Computed values

PtAl2 (Fm-3m), Al on Pt's site paired with one Pt vacancy by r2SCAN + transition-state theory with r2SCAN vibrations (remark: this method missed its lab check on diffusion in compounds; a lower path may exist) → log10 of the defect's own diffusion coefficient in cm²/s at 300 °C -22.9
Ti<sub>5</sub>Si<sub>3</sub> (pentatitanium trisilicide) (P6<sub>3</sub>/mcm), V_Ti-V_Si divacancy by RPBE + transition-state theory with r2SCAN vibrations (remark: the same calculation in r2SCAN missed its lab check on diffusion in compounds; uses lower magnetic states in which it wasn't relaxed) → log10 of the defect's own diffusion coefficient in cm²/s at 300 °C (in the basal plane) -18.0
Al<sub>3</sub>Zr (zirconium trialuminide) (I4/mmm), V_Al-V_Zr divacancy, D023 structure by RPBE + transition-state theory with r2SCAN vibrations (remark: the same calculation in r2SCAN missed its lab check on diffusion in compounds; a lower path may exist) → log10 of the defect's own diffusion coefficient in cm²/s at 300 °C (along c) -23.4
the Ru adatom on Si-terminated CsCl-type RuSi(111), ideal cut, lowest-energy termination by PBEsol + transition-state theory with r2SCAN vibrations (remark: the same calculation in r2SCAN missed its lab check on pure metals' adatoms; this ideal face wouldn't be stable in equilibrium) → log10 of the defect's own diffusion coefficient in cm²/s at 300 °C -22.8, log10 of the surface mass-transport diffusivity δD in cm³/s at 100 °C (stoichiometric crystal) -57.0, log10 of the surface mass-transport diffusivity δD in cm³/s at 300 °C (stoichiometric crystal) -40.6, log10 of the surface mass-transport diffusivity δD in cm³/s at 400 °C (stoichiometric crystal) -36.1
YSi (yttrium monosilicide) (Cmcm), yttrium interstitial (Y<sub>i</sub>) by RPBE + transition-state theory with r2SCAN vibrations (remark: the same calculation in r2SCAN missed its lab check on diffusion in compounds) → log10 of the defect's own diffusion coefficient in cm²/s at 300 °C (along b) -11.6
Ni<sub>2</sub>Si (dinickel silicide) (Pnma), V_Ni-V_Si divacancy by r2SCAN + transition-state theory with r2SCAN vibrations (remark: this method missed its lab check on diffusion in compounds; a lower path may exist) → log10 of the defect's own diffusion coefficient in cm²/s at 300 °C (along a) -11.7
Si vacancy on Si-terminated fluorite NiSi2(311), ideal cut, lowest-energy termination by RPBE + transition-state theory with r2SCAN vibrations (remark: the same calculation in r2SCAN missed its lab check on pure metals' adatoms; a lower form of the defect may exist; this ideal face wouldn't be stable in equilibrium) → log10 of the defect's own diffusion coefficient in cm²/s at 300 °C (across [0-11]) -11.3
IrAl (Pm-3m), aluminum interstitial (Al<sub>i</sub>) by PBEsol + transition-state theory with r2SCAN vibrations (remark: the same calculation in r2SCAN missed its lab check on diffusion in compounds; a lower path may exist) → log10 of the defect's own diffusion coefficient in cm²/s at 300 °C -5.5
W surface vacancy on bcc W(111), ideal cut by PBEsol + transition-state theory with r2SCAN vibrations (remark: the same calculation in r2SCAN missed its lab check on pure metals' adatoms; this ideal face wouldn't be stable in equilibrium) → log10 of the defect's own diffusion coefficient in cm²/s at 300 °C -18.9, log10 of the surface mass-transport diffusivity δD in cm³/s at 100 °C -47.0, log10 of the surface mass-transport diffusivity δD in cm³/s at 300 °C -33.7, log10 of the surface mass-transport diffusivity δD in cm³/s at 400 °C -30.0
the Si vacancy on Si-terminated C40 TaSi2(10-11), top atoms shifted to the lowest form found in the cut's own cell by RPBE + transition-state theory with r2SCAN vibrations (remark: the same calculation in r2SCAN missed its lab check on pure metals' adatoms; its lowest form is 2 × Si vacancy plus Si adatom; a lower path may exist) → log10 of the defect's own diffusion coefficient in cm²/s at 300 °C (along [010]) -11.0, log10 of the surface mass-transport diffusivity δD in cm³/s at 100 °C (along [010], stoichiometric crystal) -30.7, log10 of the surface mass-transport diffusivity δD in cm³/s at 300 °C (along [010], stoichiometric crystal) -23.4, log10 of the surface mass-transport diffusivity δD in cm³/s at 400 °C (along [010], stoichiometric crystal) -21.4
Si adatom on Si/Ti-terminated C54 TiSi2(100), ideal cut, with a the shortest axis and c the longest by PBEsol + transition-state theory with r2SCAN vibrations (remark: the same calculation in r2SCAN missed its lab check on pure metals' adatoms; a lower path may exist; this ideal face wouldn't be stable in equilibrium; the path runs obliquely to this direction) → log10 of the defect's own diffusion coefficient in cm²/s at 300 °C (across [0-11]) -12.3
ZrSi<sub>2</sub> (zirconium disilicide) (Cmcm), silicon interstitial (Si<sub>i</sub>) by RPBE + transition-state theory with r2SCAN vibrations (remark: the same calculation in r2SCAN missed its lab check on diffusion in compounds) → log10 of the defect's own diffusion coefficient in cm²/s at 300 °C (along c) -9.4
Si adatom on Mo/Si-terminated A15 Mo3Si(100), ideal cut, lowest-energy termination by r2SCAN + transition-state theory with r2SCAN vibrations (remark: this method missed its lab check on pure metals' adatoms) → log10 of the defect's own diffusion coefficient in cm²/s at 300 °C (along the slower of two perpendicular surface axes) -8.1, log10 of the surface mass-transport diffusivity δD in cm³/s at 100 °C (along the slower of two perpendicular surface axes, stoichiometric crystal) -28.0, log10 of the surface mass-transport diffusivity δD in cm³/s at 300 °C (along the slower of two perpendicular surface axes, stoichiometric crystal) -21.7, log10 of the surface mass-transport diffusivity δD in cm³/s at 400 °C (along the slower of two perpendicular surface axes, stoichiometric crystal) -20.0
Pd<sub>2</sub>Al<sub>3</sub> (P-3m1), aluminum vacancy defect (VAl) by r2SCAN + transition-state theory with r2SCAN vibrations (remark: this method missed its lab check on diffusion in compounds) → log10 of the defect's own diffusion coefficient in cm²/s at 300 °C (in the basal plane) -11.1
adsorbed atomic Cu on the Al-terminated surface of (11-1)-oriented C2/m CuAl, top atoms shifted to the lowest form found in the cut's own cell, cell with β = 125° by PBEsol + transition-state theory with r2SCAN vibrations (remark: the same calculation in r2SCAN missed its lab check on pure metals' adatoms; its lowest form is Cu on Al's site plus Al adatom; a lower form of the defect may exist; this form of the face wouldn't be stable in equilibrium; the path runs obliquely to this direction) → log10 of the defect's own diffusion coefficient in cm²/s at 300 °C (along [1-10]) -8.1, log10 of the surface mass-transport diffusivity δD in cm³/s at 100 °C (along [1-10], stoichiometric crystal) -26.2, log10 of the surface mass-transport diffusivity δD in cm³/s at 300 °C (along [1-10], stoichiometric crystal) -20.7, log10 of the surface mass-transport diffusivity δD in cm³/s at 400 °C (along [1-10], stoichiometric crystal) -19.1
Os<sub>2</sub>Al<sub>3</sub> (I4/mmm), complex of one Os atom on an Al site and one Al vacancy by PBEsol + transition-state theory with r2SCAN vibrations (remark: the same calculation in r2SCAN missed its lab check on diffusion in compounds; its lowest form is Os vacancy plus 2 × Os on Al's site; a lower path may exist; uses lower magnetic states in which it wasn't relaxed) → log10 of the defect's own diffusion coefficient in cm²/s at 300 °C (along c) -27.2